Within HSE06 on r2SCAN geometries, an O atom (bonded to 2 In and 1 Ga; 3.45 Å from the defect) at an O vacancy (charge 0; the missing O was bonded to 3 In and 1 Ga; nearest metals In at 2.0 Å, Ga at 2.0 Å, In at 2.2 Å, In at 2.5 Å and Zn at 3.5 Å) in low-density a-InGaZnO4 (ρ = 4.75 g/cm³) (remark: such values missed their lab check; a learned potential made the glass) is found to have a quadrupole coupling C_Q of ¹⁷O of 4.44 MHz.
Within r2SCAN meta-GGA, an O atom (bonded to 2 In and 1 Zn; 3.38 Å from the defect) at an O vacancy (charge +2; the missing O was bonded to 3 In and 1 Zn; nearest metals Zn at 2.1 Å, In at 2.2 Å, In at 2.5 Å, In at 2.7 Å and Zn at 3.4 Å) in amorphous In-Zn oxide (In:Zn = 1:1) (remark: such values missed their lab check; a learned potential made the glass) is found to have a quadrupole coupling C_Q of ¹⁷O of 5.43 MHz and a field-gradient asymmetry η of 0.61.
An O atom (bonded to 1 In, 1 Ga and 1 Zn at 1.85 to 2.16 Å) in amorphous indium gallium zinc oxide with an atomic ratio of In:Ga:Zn = 2:1:1 (pristine, quenched model 2) was studied in r2SCAN with semicore states (remark: such values missed their lab check; a learned potential made the glass), where its quadrupole coupling C_Q of ¹⁷O equals 4.99 MHz.
Within HSE06 on r2SCAN geometries, an O atom (bonded to 2 In and 2 Zn; 2.91 Å from the defect) at an O vacancy (charge 0; the missing O was bonded to 1 In, 1 Ga and 1 Zn; nearest metals Ga at 1.6 Å, Zn at 1.7 Å, In at 2.3 Å, In at 3.0 Å and Zn at 3.1 Å) in amorphous indium gallium zinc oxide with an atomic ratio of In:Ga:Zn = 4:2:3 (remark: such values missed their lab check; a learned potential made the glass) is found to have a quadrupole coupling C_Q of ¹⁷O of 3.29 MHz.
An O atom (bonded to 1 Ga and 2 Zn; 3.37 Å from the defect) at interstitial H (charge -1; as H on metal; nearest metals Ga at 1.7 Å, Zn at 1.8 Å, Zn at 2.7 Å, Ga at 3.0 Å and Ga at 3.1 Å) in amorphous indium gallium zinc oxide with an atomic ratio of In:Ga:Zn = 2:2:1 was studied in LAK on r2SCAN geometries (remark: such values missed their lab check; a learned potential made the glass; usually not the lowest form at this charge), where its quadrupole coupling C_Q of ¹⁷O equals 3.08 MHz.
Within HSE06 on r2SCAN geometries, an O atom (bonded to 3 Ga at 1.83 to 2.11 Å) in amorphous Ga2O3 (defect-free, quenched sample 1) (remark: such values missed their lab check; a learned potential made the glass) is found to have a quadrupole coupling C_Q of ¹⁷O of 5.16 MHz.
Within HSE06 on r2SCAN geometries, an O atom (bonded to 2 Ga and 1 Zn; 2.70 Å from the defect) at an O vacancy holding one H (charge -1; as H on metal; the missing O was bonded to 3 Ga; nearest metals Ga at 1.6 Å, Ga at 1.8 Å, Ga at 2.1 Å, Ga at 3.4 Å and Ga at 3.6 Å) in amorphous indium gallium zinc oxide with an atomic ratio of In:Ga:Zn = 1:3:2 (remark: such values missed their lab check; a learned potential made the glass; metals trap two of the electrons, and in HSE06 such forms are almost never as stable as charge +1) is found to have a quadrupole coupling C_Q of ¹⁷O of 5.19 MHz.
Within r2SCAN meta-GGA, an O atom (bonded to 4 In at 2.13 to 2.35 Å) (the lower in coupling of 2 such) in amorphous In2O3 (defect-free, quenched sample 1) (remark: such values missed their lab check; a learned potential made the glass) is found to have a quadrupole coupling C_Q of ¹⁷O of -2.12 MHz and a field-gradient asymmetry η of 0.62.